Computed values

a free-standing (111) film of 4 cation layers cut from brookite (Pbca) TiO2, indexed on a 9.2 × 5.4 × 5.1 Å cell, with 4 H2O taken up on each face per 74 Å² cell / r²SCAN+rVV10 (remark: not checked against measurements) / ECoN in cation layer 1 from the surface (mean of both sides): 5.5 / ECoN in cation layer 2 from the surface (mean of both sides): 5.7
4-cation-layer rutile (P42/mnm) SnO2(110) slab in vacuum, p(2×1), 1 × (3 O → 2 N) per face per 43 Å² cell / r²SCAN+rVV10 (remark: not checked against measurements) / ECoN in cation layer 1 from the surface (mean of both sides): 4.9 / ECoN in cation layer 2 from the surface (mean of both sides): 6.0
unsupported 4-cation-layer (001) slab cleaved from ferroelectric o-Hf0.5Zr0.5O2 (Pca21), polar c axis, layer-by-layer Hf/Zr ordering, 2 adsorbed H2O per face per 26 Å² surface unit cell / r²SCAN+rVV10 (remark: not checked against measurements; it may have no barrier to the lower form; only metastable) / cation layer 1 effective coordination number (layers numbered from the +P face): 6.7 / cation layer 2 effective coordination number (layers numbered from the +P face): 6.4 / cation layer 3 effective coordination number (layers numbered from the +P face): 6.4 / cation layer 4 effective coordination number (layers numbered from the +P face): 6.7